r2SCAN gives ScVRh2Sb2 (space group Pmn21) a hole mass along the a-axis of 0.52 m₀ and a mh* (∥ c) of 0.92 m₀.
r²SCAN+U gives V4O7F5 (space group #1) a m*h (∥ [1−10]) of 3.1 m₀.
r2SCAN predicts that AlLiNa2H6 (space group #148) has a hole eff. mass (ab plane) of 0.95 m₀ and a mh* (∥ c) of 0.91 m₀.
r2SCAN gives Ti2CrTl2S6 (space group #2) a hole effective mass mh* at 14° from the b* axis of 0.65 m₀, a hole mass along the a-axis of 11 m₀ and a hole effective mass mh* normal to the (001) plane of 33 m₀.
r2SCAN gives SnScAuS3 (space group #63) a hole effective mass along [010] of 0.19 m₀, a hole mass along the a-axis of 0.61 m₀ and a mh* (∥ c) of 2.5 m₀.
r²SCAN+rVV10 gives Re2AgO8 (space group #2) a hole effective mass at 6° from the b axis of 3.0 m₀, a hole effective mass at 5° from the c* axis of 9.5 m₀ and an effective hole mass along a direction tilted 7° from the normal to the b–c plane of 18 m₀.
r²SCAN+rVV10 gives C8H24Ge2InP (space group #2) a mh* at 11° from [110] of 10 m₀, a hole effective mass at 6° from the c* axis of 24 m₀ and a mh* at 13° from [1−10] of 26 m₀.
r2SCAN gives SnAg2F6 (space group #14) a hole effective mass along [010] of 5.0 m₀, an effective hole mass along a direction tilted 6° from the normal to the b–c plane of 7.6 m₀ and a hole band mass in a direction inclined at 6° to [001] of 41 m₀.
r²SCAN+rVV10 predicts that NbCs3Cl7 (space group #127) has a mh* (∥ c) of 6.5 m₀.
r2SCAN gives VCuF6 (space group #139) a hole eff. mass (ab plane) of 4.2 m₀.
r2SCAN predicts that CeUO5 (space group C2/c) has an effective hole mass mh along the reciprocal axis a* of 0.51 m₀, a mh* (∥ c) of 2.2 m₀ and a hole effective mass along [010] of 3.9 m₀.
r2SCAN gives InNaOS (space group #26) a mh* (∥ c) of 1.1 m₀, a hole effective mass along [010] of 3.0 m₀ and a hole mass along the a-axis of 3.9 m₀.
r2SCAN predicts that ScInB2O6 (space group #148) has a hole eff. mass (ab plane) of 1.4 m₀ and a mh* (∥ c) of 3.0 m₀.
r²SCAN+U gives CeH2CP2O6 (space group #12) a mh* at 15° from [10−1] of 1.7 m₀ and a mh* at 12° from [101] of 3.0 m₀.
r²SCAN+U gives Ca3FeRhO6 (space group R-3c) a hole eff. mass (ab plane) of 6.8 m₀ and a mh* (∥ c) of 1.9 m₀.
r2SCAN gives VCa2N3 (space group #64) a hole mass along the a-axis of 0.32 m₀, a mh* (∥ c) of 0.96 m₀ and a hole effective mass along [010] of 27 m₀.
r²SCAN+rVV10 predicts that CuYTe2 (space group #156) has a hole eff. mass (ab plane) of 0.59 m₀ and a mh* (∥ c) of 0.28 m₀.
r²SCAN+rVV10 predicts that HgCu2SiTe3S (space group #8) has an effective hole mass along a direction tilted 5° from the normal to the b–c plane of 0.14 m₀, a hole effective mass along [010] of 0.85 m₀ and a hole band mass in a direction inclined at 5° to [001] of 1.6 m₀.
r²SCAN+rVV10 predicts that AuPSe (space group #29) has a hole mass along the a-axis of 0.34 m₀, a mh* (∥ c) of 0.55 m₀ and a hole effective mass along [010] of 0.96 m₀.
r²SCAN+rVV10 gives RbCu2ZrCl8 (space group P-1) a hole band mass in a direction inclined at 2° to [001] of 11 m₀ and an effective hole mass along a direction tilted 6° from the normal to the b–c plane of 27 m₀.
r²SCAN+rVV10 predicts that InNaBr4 (space group #19) has a hole mass along the a-axis of 2.6 m₀, a hole effective mass along [010] of 13 m₀ and a mh* (∥ c) of 14 m₀.
r2SCAN gives MoNb12O33 (space group #1) a hole mass along the a-axis of 3.5 m₀ and a mh* at 2° from [01−1] of 14 m₀.
r²SCAN+rVV10 gives AgSeO3 (space group #12) a hole effective mass at 10° from the c* axis of 1.6 m₀, a hole effective mass along [010] of 6.0 m₀ and an effective mass of holes at 10° to the a-axis of 9.4 m₀.
r²SCAN+rVV10 predicts that Tc6Cs4Se13 (space group #15) has a m*h (∥ [101]) of 1.3 m₀, a mh* at 18° from [10−1] of 2.6 m₀ and a hole effective mass along [010] of 7.9 m₀.
r²SCAN+rVV10 predicts that LiTlAgCl3 (space group P21/m) has a hole effective mass along [010] of 2.1 m₀, an effective mass of holes at 2° to the a-axis of 4.2 m₀ and a hole effective mass at 2° from the c* axis of 12 m₀.
r²SCAN+rVV10 predicts that C6H16Cl6N4O4Re (space group P-1) has an effective hole mass along a direction tilted 13° from the normal to the b–c plane of 10 m₀, a mh* at 20° from [011] of 20 m₀ and a mh* at 15° from [01−1] of 35 m₀.
r²SCAN+rVV10 predicts that CsRbPdBr4 (space group Pmmm) has a hole mass along the a-axis of 3.2 m₀, a hole effective mass along [010] of 9.2 m₀ and a mh* (∥ c) of 20 m₀.
r²SCAN+U predicts that MnYF7 (space group #14) has a hole effective mass at 16° from the c* axis of 29 m₀.
r²SCAN+U predicts that CrCoLi2O4 (space group #10) has a hole effective mass along [010] of 2.2 m₀ and a mh* at 8° from [101] of 27 m₀.
r²SCAN+rVV10 gives HoCs3Sb2 (space group #72) a mh* (∥ c) of 0.44 m₀, a hole mass along the a-axis of 0.59 m₀ and a hole effective mass along [010] of 7.0 m₀.
r²SCAN+U+rVV10 predicts that SnMn2K3Br9 (space group #164) has a hole eff. mass (ab plane) of 0.93 m₀ and a mh* (∥ c) of 6.3 m₀.
r²SCAN+U gives CoGdCsO3 (space group #63) a hole mass along the a-axis of 1.4 m₀ and a mh* (∥ c) of 1.4 m₀.